{"compound": "(010) I3 Tl1 surface", "space_group": "#62", "system": "6.2 Å slab", "method": "HSE06", "electron affinity [eV]": 4.0}
{"compound": "(101) Al1 N1 Ni1 O1 surface", "space_group": "#129", "system": "6.3 Å slab", "method": "LDA", "electron affinity [eV]": 4.5}
{"compound": "(110) Fe1 Pt5 surface", "space_group": "#123", "system": "3.9 Å slab", "method": "PET-OMat-S (machine-learned potential)", "surface energy [J/m²]": 1.9}
{"compound": "(110) Cu1 Pd2 Sc3 surface", "space_group": "#123", "system": "6.9 Å slab", "method": "r2SCAN", "surface energy [J/m²]": 1.3}